Within r2SCAN, Bi at the Σ9 (114)[1-10] symmetric tilt grain boundary in fcc Cu (most stable site, one solute atom per 1.08 nm²) is found to have a smallest Bi-Cu spacing around the Bi solute of 2.67 Å, a Bader charge on the Bi solute atom of 0.17 e and a Voronoi volume of the Bi solute of 14.8 Å³.